Calculated properties

- orthorhombic Zn$_{3}$O$_{2}$S (Imm2), (100) face, 3.5 Å thick film: PBE surface energy 0.4 J m-2